First-principles data

## ZnSb (space group P-1)
DFT (LDA) results
near-Fermi-level density of states (DOS, window half-width ≈ 0.2 eV): 0.111 states/eV per atom

## orthorhombic Mo1 Nb4 Ta1 (space group Cmmm), -1% uniaxial strain parallel to [100]
DFT (LDA) results
theoretical band gap: 0.00 eV